Within LDA, hexagonal MnPtGa (P63/mmc) is found to have a Mn spin magnetic moment m_s of 3.03 Bohr magnetons. Tl2Hg3Te4 (C2/c) was studied in BLYP (remark: it relaxed far from the starting structure), where its lattice constant a equals 14.799 Å, its cell length b equals 7.474 Å, its unit-cell parameter c equals 19.961 Å and its β equals 115.05 deg. Within PBE, La3Ni (Pnma) is found to have an atomic volume of 30.4 Å³/atom. Pb2NbO2(SeO3)2Cl (P21) was studied in r2SCAN0, where its calculated E_g equals 4.65 eV. In the lab, Pb2NbO2(SeO3)2Cl (monoclinic) shows a band gap of 3.67 eV.